* Fe2Si [P-3m1, #164], -1.6% uniaxial strain along [0001]: HSE06 hybrid DFT near-Fermi-level density of states (DOS, window half-width ≈ 0.2 eV) 0.307 states/eV per atom, spin polarisation near the Fermi level -13.30 %, largest atomic spin magnetic moment 2.951 Bohr magnetons
* Al4Cu4NiCo [Cm, #8], +0.5% uniaxial strain along [001]: DFT (PBEsol) near-Fermi-level density of states (DOS, window half-width ≈ 0.2 eV) 0.536 states/eV per atom, E_strain 0.106 meV per atom, uniaxial stress (tension positive) 0.666 GPa
* Cu2GeTe3 [Imm2, #44], at 2 GPa: DFT (PBEsol) near-Fermi-level density of states (DOS, window half-width ≈ 0.2 eV) 0.165 states/eV per atom, shear modulus (VRH average) 23.63 GPa, Young's modulus (Voigt–Reuss–Hill average) 63.53 GPa, Poisson's ratio (Voigt–Reuss–Hill average) 0.344, longitudinal acoustic velocity (polycrystalline average) 3.953 km/s, S-wave velocity of the polycrystalline material 1.928 km/s
* SnMg7 [Fm-3m, #225]: DFT (PBEsol) near-Fermi-level density of states (DOS, window half-width ≈ 0.2 eV) 0.389 states/eV per atom
* Co3V2 [Cmcm, #63]: DFT (PBEsol) near-Fermi-level density of states (DOS, window half-width ≈ 0.2 eV) 1.227 states/eV per atom, shear modulus (VRH average) 56.85 GPa, Young's modulus (Voigt–Reuss–Hill average) 158.0 GPa, Poisson's ratio (Voigt–Reuss–Hill average) 0.390, longitudinal acoustic velocity (polycrystalline average) 6.130 km/s, S-wave velocity of the polycrystalline material 2.606 km/s
* Pt2SnS2Se4 [P-3m1, #164]: rev-vdW-DF2 near-Fermi-level density of states (DOS, window half-width ≈ 0.2 eV) 0.154 states/eV per atom
* MnCo3Fe4 [I4/mmm, #139]: DFT (PBEsol) near-Fermi-level density of states (DOS, window half-width ≈ 0.2 eV) 0.941 states/eV per atom, spin polarisation near the Fermi level 23.00 %, largest atomic spin magnetic moment 2.556 Bohr magnetons, MAE (positive for easy axis) -0.033 meV per atom, magnetocrystalline anisotropy energy density (positive for an easy axis) -0.475 MJ/m³, orbital contribution to the magnetic moment of the most magnetic element 0.052 Bohr magnetons
* Pb3GeO [Pm-3m, #221]: rMGGAC (remark: doubtful) near-Fermi-level density of states (DOS, window half-width ≈ 0.2 eV) 0.230 states/eV per atom
* PbGeSi [P-3m1], +2.4% biaxial strain in the (0001) plane: SCAN near-Fermi-level density of states (DOS, window half-width ≈ 0.2 eV) 0.480 states/eV per atom
* Ta3TiC2Si2 [P3m1]: r2SCAN meta-GGA near-Fermi-level density of states (DOS, window half-width ≈ 0.2 eV) 0.378 states/eV per atom, shear modulus (VRH average) 98.51 GPa, Young's modulus (Voigt–Reuss–Hill average) 256.5 GPa, C11 278.4 GPa, C12 165.1 GPa, C13 179.3 GPa
* Ga2PAs [P4/mmm], on the lattice of In2PAs: vdW-DF3-opt2 (remark: doubtful) near-Fermi-level density of states (DOS, window half-width ≈ 0.2 eV) 0.653 states/eV per atom
* Co5Pt [P-62m, #189]: HSE06 hybrid DFT near-Fermi-level density of states (DOS, window half-width ≈ 0.2 eV) 0.433 states/eV per atom, spin polarisation near the Fermi level -50.55 %, largest atomic spin magnetic moment 2.097 Bohr magnetons